First-principles data

r2SCAN+rVV10 predicts that antipolar orthorhombic (Pbca) Hf0.5Zr0.5O2 with Y on 12.5% of the cation sites and compensating vacancies on 3.12% of the O sites (clamped to the polar phase's (111) plane at -2% biaxial strain, in its own lowest orientation, one quasi-random Hf14Zr14Y4O62 cell) (remark: not checked against measurements) has a ΔE relative to the polar Pca2_1 film of 5.4 meV per formula unit.
RPBE//r2SCAN+rVV10 gives the reaction O-H* + Sn(iPr)(NMe2)3 → O-Sn(iPr)(NMe2)2* + HNMe2 (first ligand exchange) on α-Al<sub>2</sub>O<sub>3</sub>(0001) hydroxylated to 15.3 bridging OH/nm² (periodic cell with a 1.37 nm² cross section) (remark: r2SCAN+rVV10 missed its lab check on barriers; the saddle may be that of another motion) a transition-state energy above the adsorbed reactants of 0.94 eV, a ΔE‡ relative to separated reactants of 1.60 eV and a backward activation energy from the adsorbed product complex of -0.26 eV.
LAK on r2SCAN geometries gives an O atom (bonded to 2 In and 2 Zn; 3.29 Å from the defect) at an O vacancy with one H 3.3 Å away (charge -1; as H on metal; the missing O was bonded to 2 In and 2 Zn; the metals nearest to the vacant site are In at 1.6 Å, Zn at 1.8 Å, Zn at 2.0 Å, Zn at 2.3 Å and Zn at 3.6 Å) in amorphous In-Ga-Zn oxide (In:Ga:Zn = 5:1:6) (remark: such values missed their lab check; a learned potential made the glass; it may ionize in a larger cell; metals trap two of the electrons, and in HSE06 such forms are almost never as stable as charge +1) a C_Q(¹⁷O) of 2.29 MHz.
HSE06 ΔSCF on r2SCAN geometries gives F on N's site next to In on Ga's site in wurtzite GaN [P63mc] (charge 0, atom: N with 3 Ga at 1.90 to 1.92 Å and 1 In at 2.18 Å, 2.2 Å from the defect) (remark: such values missed their lab check) a binding-energy shift of the N 1s photoemission peak from its position in the defect-free material of -0.59 eV.
HSE06-D3(BJ)//r2SCAN+rVV10 gives the reaction Ga-N-H* + TaCl5 → Ga-N-TaCl4* + HCl (next cycle's ligand exchange; following N-H* + GaMe3 → N-GaMe2* + CH4 and then N-GaMe2* + NH3 → N-GaMe(NH2)* + CH4 and then N-GaMe(NH2)* + NH3 → N-Ga(NH2)2* + CH4; the grafted Ga is bonded to one N and one NH2 of the surface) on β-Si<sub>3</sub>N<sub>4</sub>(0001) with respective NH<sub>2</sub> and NH surface densities of 6.0 and 6.0 nm⁻² (periodic cell with a 1.50 nm² cross section) a calculated E<sub>gap</sub> (thin slab, incl. surface states, before reaction) of 4.24 eV, an energy of the slab's highest occupied state with respect to vacuum prior to reaction of -5.10 eV, a lowest unoccupied eigenvalue of the slab prior to the step (E<sub>vac</sub> = 0) of -0.86 eV, a calculated electronic gap of the thin slab model with its surface states following the reaction and release of any volatile product of 3.32 eV, a position of the slab's highest filled level on the vacuum scale following the reaction and release of any volatile product of -6.85 eV and an energy of the slab's lowest unoccupied state relative to the vacuum level after reaction and removal of any gas-phase product of -3.53 eV.
LAK on r2SCAN geometries predicts that a Zn atom (bonded to 4 O; 3.67 Å from the defect) at interstitial H (charge -1; as H on metal; nearest metals Ga at 1.6 Å, Zn at 1.9 Å, Ga at 3.0 Å, Ga at 3.2 Å and Ga at 3.2 Å) in amorphous Ga-Zn oxide (Ga:Zn = 5:1) (remark: such values missed their lab check; a learned potential made the glass; usually not the lowest form at this charge) has a ⁶⁷Zn NMR quadrupolar coupling parameter C_Q of 34.3 MHz.
PBEsol gives the band of the C-H stretch of CH bonded to two C and N (2 modes per cell) at the reacting site after the step SiH3(NiPr2) → SiH3* + NiPr2* on bare Ru(0001) (1.0 nm² cell) (remark: the product may have lower forms) an average interatomic distance in the bonds that stretch of 1.137 angstrom.
LAK ΔSCF on r2SCAN geometries gives an O atom (neighbours In at 2.15 Å (which has 5 O), In at 2.19 Å (6 O), In at 2.19 Å (6 O), In at 2.38 Å (6 O); 3.39 Å from the defect) at an O vacancy holding one H (charge +1; as H on metal; the missing O was bonded to 2 In and 1 Zn; nearest metals Zn at 1.9 Å, In at 2.2 Å, In at 2.6 Å, Zn at 2.7 Å and In at 3.3 Å) in amorphous ternary oxide containing indium and zinc in a mole ratio of 5 to 1 (remark: not checked against measurements; a learned potential made the glass; includes a lasting rearrangement of the glass; without the cell's charged background, about 0.2 eV higher per unit of positive charge) an O 1s core-level shift (CLS) from the mean O binding energy in the pristine film of -0.21 eV.
all-electron r2SCAN ΔSCF on r2SCAN+rVV10 geometries predicts that an F atom (bonded to S; F-S 1.56 Å; one of 2 alike) of gaseous sulfur tetrafluoride (SF4) (isolated-molecule calculation) has a ΔBE(F 1s) vs. F bonded to H in HF(g) of 0.78 eV.
RPBE on r2SCAN+rVV10 geometries gives one Sc atom on free-standing monolayer 1H-MoTe2 with two Te vacancies, one in each face and as close as they can be (remark: not checked against measurements; leaving the opening costs more; at its deepest site the atom has taken the place of one Mo, which it pushed off) an E<sub>b</sub> for penetration through the sheet, from the most stable site of 0.89 eV.
PBEsol on r2SCAN geometries predicts that the point defect Be<sub>Si</sub> in tantalum disilicide [P6<sub>2</sub>22] (remark: not checked against measurements) has a solution energy of Be relative to bulk Be and bulk Si of 0.65 eV.
HSE06 ΔSCF gives a Si atom (bonded to 3 O at 1.60 to 1.68 Å and 1 Si at 2.34 Å; 3.3 Å from the defect's centre; 1.2 Å into the amorphous SiO2 from the interface) at an O vacancy with added Cl (charge -1; 0.1 Å into the amorphous SiO2 from the interface) in a stack of orthorhombic Hf<sub>0.5</sub>Zr<sub>0.5</sub>O<sub>2</sub>(100) slab supported on non-crystalline SiO<sub>2</sub> (remark: atoms' shifts narrowly missed their lab check; one small model of the interface; the alloy is an ordered stand-in; includes a wider rearrangement of the stack; atoms move off their sites; the frozen core made Si's shifts 12% too large in test molecules) a XPS binding-energy shift of Si 2p from the same atom's defect-free value of -1.03 eV.
DD-PBE0 on r2SCAN geometries gives Co interstitial in a-TiSi<sub>2</sub>O<sub>6</sub> (ensemble mean over amorphous models, lowest-energy site in each) (remark: not checked against measurements; a learned potential made the glass; an electronic state is unsure; charge or spin leaves the guest in some cells; this method may prefer other sites) a (+/-) level relative to the valence band maximum of 5.78 eV.
ωB97M-V/C-PCM//B3LYP-D4 predicts that the aqueous cleavage of the Si-Br bond of Si(SiH3)3-Br (a cluster model of silicon after a halogen's etch) by HO2⁻ (keeping its O-O bond) (microsolvated by 3 extra waters, 1 mol/L etchant, associative route) (remark: this method missed its lab check; no saddle was found, so a constrained structure stands in for it) has a first transition-state free energy referenced to the reactants at infinite separation (silicon–oxygen bond formation, 25 °C) of 23.8 kJ/mol and a Gibbs free energy of TS2 (Si–Br bond cleavage) relative to the separated reactants at 25 °C of -80.7 kJ/mol.
HSE06 gives the point defect W<sub>Mg</sub> in Zn<sub>3</sub>MgSe<sub>4</sub> [P-43m] (ordered alloy) a shortest W–Se bond length, q = +2 of 2.43 angstrom, an off-center displacement of W (charge state +2) of 0.02 angstrom, a shortest W–Se bond length, q = +1 of 2.49 angstrom, an off-center displacement of W (charge state +1) of 0.15 angstrom, a shortest W–Se bond length, q = 0 of 2.55 angstrom and an off-center displacement of W (charge state 0) of 0.01 angstrom.
RPBE on rescaled r2SCAN geometries predicts that the N-P pair (interstitial N and P on Mo's site) in Mo [Im-3m] (108-site supercell, 2.84 Å apart, sharing no host neighbours, N beside 5 Mo) (remark: not checked against measurements; the interaction reaches far, so further shells and periodic images may matter; may not be converged with the k-mesh) has a binding energy E<sub>b</sub> (positive values indicate an attractive interaction) of 0.087 eV.